Simulation summary

HSE06 on r²SCAN geometries predicts that an O atom (neighbours In at 2.07 Å (which has 6 O), In at 2.10 Å (5 O), In at 2.12 Å (5 O); 2.43 Å from the defect) at an O vacancy (charge +2; the missing O was bonded to 2 In, 1 Ga and 1 Zn; nearest metals Zn at 2.2 Å, In at 2.5 Å, In at 2.6 Å, Ga at 3.0 Å and Ga at 3.3 Å) in a-InGaZnO4 at a low density of 5.53 g/cm³ (remark: such values missed their lab check; a learned potential made the glass; includes a lasting rearrangement of the glass) has a quadrupole coupling C_Q of ¹⁷O of 3.56 MHz and a field-gradient asymmetry η of 0.54.